Calculated properties

MoWFe2Pt4 (P4/mmm, #123), 1/1 SL / EAM (force field) / average volume per atom 14.5 Å^3/atom